Within the study of adsorption in HSE06+D4 (starting from r2SCAN's structures), the (110) surface of β-MgMoO4 (C2/m) is found to have an adsorption energy E_ads of CO calculated using HSE06 with the D4 dispersion correction of -0.34 eV.